First-principles data

vdW-DF-cx predicts that 9R-BaRuO₃ has a formation enthalpy of -1.97 eV per atom.